Within DFT-HSE06, chalcopyrite SnMgP2 is found to have a calculated minimum vertical gap between the valence and conduction bands of 2.10 eV. Experimentally, WTl2O4 (hexagonal) has a density of 7.854 g/cm³. monoclinic WTl2O4 (C2, #5) was studied in r²SCAN+rVV10, where its density ρ equals 8.29 g/cc and its atomization energy per atom equals 5.26 eV atom⁻¹. matlockite-type CaClF was studied in r²SCAN0, where its calculated minimum vertical gap between the valence and conduction bands equals 8.43 eV and its density ρ equals 3.08 g/cc. Within DFT-PBE, KNiCrF6 (F-43m) is found to have a density ρ of 3.52 g/cc, a decomposition energy (negative if stable) of 29 meV atom⁻¹ and an atomization energy per atom of 4.24 eV atom⁻¹. Within DFT-PBE, tetragonal GaV12 (I4/m, #87) is found to have a magnetization M of 0.00 Bohr magnetons per atom. Within DFT-PBE, Rb2AuI (P-6m2) is found to have a magnetization M of 0.00 Bohr magnetons per atom. LaPdHTe (P3m1) was studied in DFT-PBE, where its mean atomic volume equals 20.4 A^3/atom. Within DFT-r2SCAN, hexagonal Bi2PbTl (P-6m2, #187) is found to have a density ρ of 9.48 g/cc, a decomposition energy (negative if stable) of 147 meV atom⁻¹, an atomization energy per atom of 2.26 eV atom⁻¹ and a Fermi-level density of states of 0.50 per eV per atom. hexagonal ScSiB (P6_3/mmc, #194) (no spin) was studied in DFT-r2SCAN, where its ΔEf equals -0.68 eV atom⁻¹. Nb2N3 (Pnma) was studied in DFT-PBE, where its mean atomic volume equals 10.1 A^3/atom. GdCu2Si2 (I4/mmm) was studied in r²SCAN+rVV10, where its ΔEf equals -0.63 eV atom⁻¹. Within DFT-PBE, LiCuCl2 (I-42d) is found to have a ΔEf of -1.14 eV atom⁻¹. monoclinic AlPt2NaO6 (C2/m, #12) was studied in r²SCAN+rVV10, where its shear modulus equals 33 GPa and its tensile modulus equals 86 GPa. trigonal Sn3La6Br2Cl4 (P3m1, #156) was studied in r²SCAN+rVV10, where its ΔEf equals -1.85 eV atom⁻¹. La2Y4O9 (C2/m) was studied in DFT-PBE, where its density ρ equals 5.71 g/cc, its decomposition energy (negative if stable) equals 64 meV atom⁻¹ and its atomization energy per atom equals 7.02 eV atom⁻¹. orthorhombic PbLiOBr (Pnma, #62) was studied in r²SCAN+rVV10, where its ΔEf equals -1.52 eV atom⁻¹.